WC gives WCo (Pmma) an electronic density of states near the Fermi level (within about 0.4 eV) of 0.905 states/eV per atom.
r2SCAN gives intermetallic TiZnCu (#191) an electronic density of states near the Fermi level (within about 0.4 eV) of 0.518 states/eV per atom.
OFR2 predicts that NbW3S3Se5 (#156) (pressure: 3 GPa) has an electronic density of states near the Fermi level (within about 0.4 eV) of 0.228 states/eV per atom.
r2SCAN gives intermetallic FeCo4Pd8 (#12) (pressure: 8 GPa) (remark: doubtful: the average over energy may be far from the value at the Fermi level itself, and can even change the other way) an electronic density of states near the Fermi level (within about 0.4 eV) of 0.705 states/eV per atom.
PBEsol gives intermetallic BaAgNiAl5 (#12) an electronic density of states near the Fermi level (within about 0.4 eV) of 0.324 states/eV per atom and an E − E(Imm2 ordering) of -9.043 meV/atom.
r2SCAN predicts that Cr8N (P42/mnm) (on the lattice of V8N) has an electronic density of states near the Fermi level (within about 0.4 eV) of 1.005 states/eV per atom, a polycrystalline shear modulus in the Voigt-Reuss-Hill approximation of 89.68 GPa, a VRH-averaged elastic modulus E of 223.4 GPa, a c11 of 252.7 GPa, a c12 of 111.8 GPa and a c13 of 66.76 GPa.
OFR2 predicts that Ag4InGa (Cmcm) has an electronic density of states near the Fermi level (within about 0.4 eV) of 0.242 states/eV per atom.
PBEsol gives intermetallic HfPdFeGa (#119) (shear strain of +1.2% between the [001] and [110] directions) an electronic density of states near the Fermi level (within about 0.4 eV) of 0.586 states/eV per atom, a highest spin moment of any atom of 1.370 Bohr magnetons, a ΔE vs. the undeformed cell of 0.504 meV/atom and a shear stress of 0.910 GPa.
LDA gives NbPt3S8 (niobium platinum sulfide) (#164) (+3.6% biaxial strain in (0001), no Poisson relaxation) an electronic density of states near the Fermi level (within about 0.4 eV) of 0.248 states/eV per atom.
r2SCAN+SOC predicts that intermetallic Ta2MnPt9 (#123) has an electronic density of states near the Fermi level (within about 0.4 eV) of 0.329 states/eV per atom, a highest spin moment of any atom of 4.257 Bohr magnetons and a maximum absolute local orbital moment of 0.017 Bohr magnetons.
BLYP gives Ga4Al2N5Sb (#8) (remark: doubtful) an electronic density of states near the Fermi level (within about 0.4 eV) of 0.173 states/eV per atom.
SCAN+rVV10 gives TaSn2PtS8 (tantalum tin platinum sulfide) (#10) ((001) plane strained biaxially by +0.5%) (remark: doubtful: the average over energy may be far from the value at the Fermi level itself, and can even change the other way) an electronic density of states near the Fermi level (within about 0.4 eV) of 0.233 states/eV per atom.